Simulation summary

Rb2PtBr2I4 (I4/mmm), Se substituting for Br, 1 in 8 by MN15 → net spin moment of the cell 1 μB, largest spin moment on one atom 0.529 μB
Sr4TiCoO8 (#65), neutral vacancy on the O sublattice (next to 1 Co), calculated in a cell of 28 atoms by SOGGA → net spin moment of the cell 1.998 μB, largest spin moment on one atom 1.433 μB
VSb2Se4 (#12), neutral vacancy on the vanadium sublattice (site 2 of 2), calculated in a cell of 28 atoms by EV93 → net spin moment of the cell 6.991 μB, largest spin moment on one atom 2.428 μB
Cd2MnSbO6 (#12), Hg dopant on a Cd site, substitution level 1/8 by TASK (remark: not the ground state) → net spin moment of the cell 16 μB, largest spin moment on one atom 3.882 μB